* SrAg2GeS4 [I222]: DFT-HSE06 cell volume per atom 22.9 Å³/atom
* cubic MnMoVW [No. 216], neutral Mo monovacancy (v$_{Mo}$), 32-atom host supercell: DFT-r2SCAN (remark: doubtful: the moment doesn't fit the electron count, so bands are partly filled on this k-mesh) calculated E$_{gap}$ (HOMO-LUMO) 0.000 eV
* rhombohedral Fe$_2$MnNi$_3$Pd$_3$ [No. 155]: PBEsol+DMFT largest long-lived d-shell local moment in the paramagnetic state 3.824 μ_B, largest equal-time local magnetic moment of any d shell 3.931 μ_B
* monoclinic As$_2$In$_4$NP [No. 6], Cd atom occupying an In lattice site (Cd$_{In}$) (site 1 of 4), site fraction 1/16: DFT-r2SCAN lattice parameter a 6.734 Å, unit cell dimension b 4.014 Å, cell parameter along the c axis 7.100 Å, ⟨d$_{NN}$⟩ at the dopant site 2.218 Å, per-atom volume change ΔV/V$_0$ -0.352 %
* In$_3$Zr, film with its surfaces parallel to the (100) planes, ~11 Å thick: vdW-DF3-opt1 workfunction 4.35 eV
* rhombohedral BLa$_2$Pd$_6$ [No. 166], (0001) surface plane, d$_{slab}$ = 5.1 Å: HSEsol average DOS within approximately ±0.2 eV of the Fermi level 0.315 states/eV per atom
* rhombohedral Al$_3$Ca$_2$Pt [No. 166]: HSE12s average DOS within approximately ±0.4 eV of the Fermi level 0.378 states/eV per atom, Hill-averaged shear modulus G$_H$ 54.68 GPa, polycrystalline Young's modulus (Hill) 133.2 GPa, elastic tensor component C$_{11}$ 148.5 GPa, elastic tensor component C$_{12}$ 41.33 GPa, elastic tensor component C$_{13}$ 40.97 GPa
* orthorhombic BeCd$_2$O$_3$ [No. 36], Zn atom occupying a Cd lattice site (Zn$_{Cd}$), site fraction 1/16: DFT-PBEsol energy of substitution -0.72 eV
* Ba2Au2SnAs [P-6m2], (11-20) surface, 4.6 Å film: DFT-PBEsol workfunction 3.45 eV
* monoclinic As$_3$CuO$_8$ [No. 12], P atom occupying an As lattice site (P$_{As}$) (6-fold site), site fraction 1/12: DFT-r2SCAN lattice parameter a 8.001 Å, unit cell dimension b 5.201 Å, cell parameter along the c axis 7.671 Å, average distance from the dopant site to its 6 nearest neighbors 1.713 Å, per-atom volume change ΔV/V$_0$ -0.275 %
* tetradymite-type Bi$_2$Se$_2$Te, Ag atom occupying a Bi lattice site (Ag$_{Bi}$), site fraction 1/14: DFT (LDA) (remark: doubtful: it includes the strain energy of another functional's geometry) energy of substitution 1.33 eV
* Fe3CoNi2Ge3 [Amm2]: r2SCAN+rVV10 average DOS within approximately ±0.4 eV of the Fermi level 0.636 states/eV per atom, spin polarization ratio near the Fermi energy -52.19 %, maximum local spin moment 2.725 μ_B